We ran GGA-PBEsol on SrCaCdAsSb in Cmc21 (+2% uniaxial strain along [100]) (remark: without LO-TO splitting) and found that its maximum zone-center phonon frequency (no LO-TO splitting) is 217 cm⁻¹.

We ran r²SCAN on HgZn$_3$STe$_3$ in #156 (+2.4% biaxial strain in the (10-10) plane, other dimensions held) (remark: without LO-TO splitting) and found that its maximum zone-center phonon frequency (no LO-TO splitting) is 286 cm⁻¹.